DFT (PBEsol) run on rhombohedral CGe₆ [R3m], neutral germanium monovacancy (VGe) (site 2 of 12), 42-atom supercell, C-rich conditions finished: formation energy = 1.8 eV
r2SCAN meta-GGA run on MgLaSn [P63/mmc], As substituting for Sn, 1 in 12 finished: electronic DOS in a window of about ±0.4 eV centered on the Fermi energy = 0.299 states/eV per atom
HSE06 hybrid DFT run on In2Ga2N3As [R3m], (11-20) surface, 5.3 Å film (remark: doubtful: this k-mesh is coarse for a metal) finished: electron affinity (EA) = 4.4 eV
HSE06 hybrid DFT run on orthorhombic Al₅MoRu₆ [Immm] finished: calculated energy band gap = 0.0 eV
r2SCAN meta-GGA run on cubic perovskite BaO₃Sn, silicon-on-tin substitution (SiSn), 12.5% Si-doped finished: calculated widest gap in the density of states around EF = 1.326 eV, calculated energy separation between the highest filled and lowest empty states = 1.326 eV; vs measured: undoped BaO3Sn (perovskite, Pm-3m): band gap 3.1 eV
r²SCAN+SOC run on Rh4Ni [Immm], (001) surface, 6.6 Å film finished: electronic DOS in a window of about ±0.2 eV centered on the Fermi energy = 1.089 states/eV per atom, maximum local spin moment = 0.963 Bohr magnetons, maximum magnitude of the site-projected orbital moment = 0.091 Bohr magnetons
r2SCAN meta-GGA run on monoclinic S₂SbSc₄ [P2₁/m], neutral antimony monovacancy (VSb), supercell size: 28 atoms finished: electronic DOS in a window of about ±0.4 eV centered on the Fermi energy = 0.631 states/eV per atom
DFT (PBEsol) run on Au₂InY, film, in (112̄0) orientation,, thickness ≈ 9 Å, indices referred to the ordered cell finished: electronic DOS in a window of about ±0.2 eV centered on the Fermi energy = 0.650 states/eV per atom